Computed values

1. ZrHfO₄ (Pc, No. 7), F_O-Ga_Hf associate, compositionally ordered alloy: HSE06 (remark: the host may rearrange around F_O–Ga_Hf(-2); some electrons of Ga_Hf(-3) may be the host's own; the host may rearrange around Ga_Hf(-3)) E_bind for n-type limit, E_F = E_c (positive = bound) 0.52 eV
2. α-Al₂O₃, Ca_Al-Zn_Al associate: HSE06 (remark: the host may rearrange around Ca_Al–Zn_Al(+1)) E_bind for Ca_Al⁺¹ + Zn_Al⁰ -> (Ca_Al–Zn_Al)⁺¹ (positive = bound) 1.01 eV
3. quartz (SiO₂) (P3₂21, No. 154), Mg_Si-S_O associate: PBE0 (remark: the host may rearrange around Mg_Si(0)) E_bind for Mg_Si⁰ + S_O⁰ -> (Mg_Si–S_O)⁰ (positive = bound) 4.00 eV
4. beta-Ga₂O₃, Mg_Ga-S_O associate: HSE06 E_bind for Mg_Ga⁻¹ + S_O⁺² -> (Mg_Ga–S_O)⁺¹ (positive = bound) 0.88 eV, E_bind for Mg_Ga⁻¹ + S_O⁰ -> (Mg_Ga–S_O)⁻¹ (positive = bound) -0.09 eV
5. baddeleyite (ZrO₂), Hf_Zr-Mg_Zr associate: PBE0 (remark: the host may rearrange around Hf_Zr–Mg_Zr(+1); the host may rearrange around Mg_Zr(+1)) E_bind for Hf_Zr⁰ + Mg_Zr⁺¹ -> (Hf_Zr–Mg_Zr)⁺¹ (positive = bound) 0.01 eV
6. baddeleyite-type HfO₂, La_Hf-Cuᵢ associate: HSE06 E_bind for La_Hf⁰ + Cuᵢ⁺² -> (La_Hf–Cuᵢ)⁺² (positive = bound) 0.81 eV, E_bind for La_Hf⁻¹ + Cuᵢ⁺² -> (La_Hf–Cuᵢ)⁺¹ (positive = bound) 0.62 eV, E_bind for La_Hf⁻¹ + Cuᵢ⁺¹ -> (La_Hf–Cuᵢ)⁰ (positive = bound) 0.42 eV, E_bind for La_Hf⁻¹ + Cuᵢ⁻¹ -> (La_Hf–Cuᵢ)⁻² (positive = bound) 0.12 eV
7. zinc-blende SiGe (F4̄3m, No. 216), B_Si-V_Si associate, compositionally ordered alloy: HSE06 (remark: B_Si–v_Si(+1) can rearrange into a lower defect; B_Si–v_Si can rearrange into a lower defect; B_Si(-1) can rearrange into a lower defect) E_bind for B_Si⁻¹ + V_Si⁺¹ + h⁺ -> (B_Si–V_Si)⁺¹ (positive = bound) 0.60 eV
8. 4H-SiC (P6₃mc, No. 186), Be_Si-Fᵢ associate: HSE06 (remark: the host may rearrange around Be_Si–F_i(+1); Be_Si–F_i can rearrange into a lower defect) E_bind for p-type limit, E_F = E_v (positive = bound) 2.66 eV